compound; space group; system; method; remark; result
an extra Mn atom in organosilicate glass (SiCOH) with CH2 as a quarter of its bridges; -; charge +2, Fermi level at mid-gap, mean over cells' lowest sites; HSE06 on r²SCAN geometries; "not checked against measurements; the glass is a bond-switching model"; solution energy (against a free Mn atom) 0.07 eV
Ti3SiC2; P63/mmc, #194; Rh at the Ti position, energetically preferred site among the inequivalent ones; optB86b-vdW on r²SCAN geometries; not checked against measurements; solution energy (against bulk Rh and bulk Ti) 2.13 eV
excess Rh atom in non-crystalline Ge2As3Se5; -; net charge 0, mean of per-cell minimum-energy sites; HSE06 on r²SCAN geometries; "not checked against measurements; a learned potential made the glass; charge or spin leaves the guest in some cells; the guest binds to a flaw of the glass in some cells; the glass settled further in some cells"; solution energy (against a free Rh atom) -4.74 eV
MoP; P-6m2; Ge on Mo's site; PBEsol on r²SCAN geometries; not checked against measurements; solution energy (against bulk Ge and bulk Mo) 3.97 eV
RhSi; Pnma, #62; Y at the Si position, chemical-potential range limited by precipitation of the pure elements or by vacancies forming spontaneously, without other compounds as competing phases; optB86b-vdW on r²SCAN geometries; not checked against measurements; "solution energy (Rh-rich, Y from bulk Y) 0.15 eV; solution energy (Si-rich, Y from bulk Y) 1.72 eV"
an extra Ir atom in amorphous TiSi2O6; -; charge 0, mean over cells' lowest sites; PBEsol on r²SCAN geometries; "not checked against measurements; a learned potential made the glass; the glass settled further in some cells"; "solution energy (against bulk Ir) 3.71 eV; solution energy (against a free Ir atom) -4.67 eV"
NbAl3; I4/mmm; Ir on Al's site, the lowest of the inequivalent sites; RPBE on r²SCAN geometries; not checked against measurements; solution energy (against bulk Ir and bulk Al) 0.05 eV
Ta2N; P-31m; interstitial B, most stable site, B taken from α-rhombohedral B; r²SCAN+rVV10 on rescaled r²SCAN geometries; "not checked against measurements; the lowest interstitial has a host atom off its site, which may take a high barrier to reach; in the undisturbed crystal it would dissolve less, bind to vacancies more strongly and perhaps move faster"; solution energy (without zero-point energy) 0.10 eV
OsAl; Pm-3m; Mn on Os's site, rich limits set by the pure elements or spontaneous vacancies, ignoring other compounds; optB86b-vdW on r²SCAN geometries; not checked against measurements; "solution energy (Os-rich, Mn from bulk Mn) 0.11 eV; solution energy (Al-rich, Mn from bulk Mn) -0.62 eV"
excess Rh atom in non-crystalline La2Si2O7; -; charge state +2, EF at midgap, averaged over the lowest-energy site of each cell; r²SCAN; "not checked against measurements; a learned potential made the glass; the glass settled further in some cells"; "solution energy (against bulk Rh) 2.55 eV; solution energy (against a free Rh atom) -2.86 eV"
Nb2N; P-31m, #162; vanadium in an interstitial position; RPBE on r²SCAN geometries; "not checked against measurements; it pushes an atom of N off its site"; solution energy (against bulk V) 5.64 eV
amorphous Y2O3; -; one triplet O2 molecule, at one cell's lowest site, centred 1.03 Å from the nearest atom of the undisturbed glass, closest contact O to Y 2.47 Å; r²SCAN on r²SCAN+rVV10 geometries; "not checked against measurements; a learned potential made the glass; bonds of the glass change; the search can miss sites where the gas takes an electron or reacts; the gas is partly an ion, which semilocal DFT favours; some of the gas's spin passes to the glass; another electronic state may be lower"; solution energy (from the free gas, negative if bound) 0.27 eV
ScAl; Pm-3m, #221; Ir at the Al position; r²SCAN; not checked against measurements; solution energy (against bulk Ir and bulk Al) -1.32 eV
an extra Ir atom in amorphous Ta2O5; -; charge +2, Fermi level at mid-gap, mean over cells' lowest sites; PBEsol on r²SCAN geometries; "not checked against measurements; a learned potential made the glass"; "solution energy (against bulk Ir) 2.47 eV; solution energy (against a free Ir atom) -5.90 eV"
single Ge interstitial in silicon-rich amorphous SiN:H with 13% H content; -; charge state +2, EF at midgap, averaged over the lowest-energy site of each cell; r²SCAN; "not checked against measurements; the glass is a bond-switching model"; "solution energy (against bulk Ge) 3.51 eV; solution energy (against a free Ge atom) -0.36 eV"
NbC; Fm-3m, #225; Sc at the Nb position; RPBE on r²SCAN geometries; "not checked against measurements; the ideal crystal is unstable in this method"; solution energy (against bulk Sc and bulk Nb) -0.66 eV
an extra Ti atom in amorphous AlN; -; charge +1, Fermi level at mid-gap, mean over cells' lowest sites; PBEsol on r²SCAN geometries; "not checked against measurements; a learned potential made the glass; an electronic state is unsure"; "solution energy (against bulk Ti) 0.11 eV; solution energy (against a free Ti atom) -5.72 eV"
Ir interstitial in a-SiBCN with 8% H; -; charge state -1, EF at midgap, averaged over the lowest-energy site of each cell; r²SCAN; "not checked against measurements; the glass is a bond-switching model; the guest binds to a flaw of the glass in some cells; the glass settled further in some cells"; "solution energy (against bulk Ir) -0.19 eV; solution energy (against a free Ir atom) -7.29 eV"
MoN; Pnma, #62; Sc at the Mo position; PBEsol on r²SCAN geometries; "not checked against measurements; the perfect host can distort, which makes this less sure"; solution energy (against bulk Sc and bulk Mo) -2.49 eV
MoSi2; I4/mmm; V on Mo's site, rich limits set by the pure elements or spontaneous vacancies, ignoring other compounds; r²SCAN; "not checked against measurements; may not be converged with the cell's size"; "solution energy (Mo-rich, V from bulk V) 0.13 eV; solution energy (Si-rich, V from bulk V) -1.28 eV"
interstitial Nb atom in amorphous hydrogenated silicon nitride, a-SiN:H, containing 20 at.% H; -; charge state +1, EF at midgap, averaged over the lowest-energy site of each cell; DD-PBE0 on r²SCAN geometries; "not checked against measurements; the glass is a bond-switching model"; solution energy (against a free Nb atom) -4.94 eV
HfB2; P6/mmm, #191; Li in an interstitial position; optB86b-vdW on r²SCAN geometries; "not checked against measurements; may not be converged with the cell's size"; solution energy (against bulk Li) 6.53 eV
non-crystalline Ta2O5; -; one Ne atom, min.-energy site, 1 cell, d(center–nearest atom) = 2.82 Å in pristine glass, min. contact d(Ne···O) = 2.83 Å; PBE0-D3(BJ) on r²SCAN+rVV10 geometries; "not checked against measurements; a learned potential made the glass"; solution energy (from the free gas, negative if bound) -0.04 eV
ZrB2; P6/mmm, #191; Sb at the Zr position, chemical-potential range limited by precipitation of the pure elements or by vacancies forming spontaneously, without other compounds as competing phases; RPBE on r²SCAN geometries; "not checked against measurements; may not be converged with the cell's size"; "solution energy (Zr-rich, Sb from bulk Sb) 7.25 eV; solution energy (B-rich, Sb from bulk Sb) 4.26 eV"